Simulation summary

Q: What does G0W0's levels and their symmetry (from r2SCAN, with HSE06's spin-orbit coupling) give for half-Heusler ThRhSb (start: r²SCAN)?
A: The margin of the class by G0W0 is 1.50 eV and the inversion energy by G0W0 (negative if inverted) is 1.50 eV.